C4H2N2NiO5S (P2_1) was studied in r2SCAN+rVV10, where its electron density of states mass equals 13 m_e, its effective density of conduction states at 300 K equals 1.1e+21 per cm³, its distance to the next conduction band of its spin equals 0.01 eV, its hole mass equals 40 m_e, its hole density of states mass equals 18 m_e and its effective density of valence states at 300 K equals 1.9e+21 per cm³.

Ni2Cu5Zn2 (Cm) was studied in r2SCAN, where its nearest neighbours (Cu–Cu) equals 2.51 Å, its nearest neighbours (Ni–Zn) equals 2.51 Å and its nearest neighbours (Cu–Zn) equals 2.52 Å.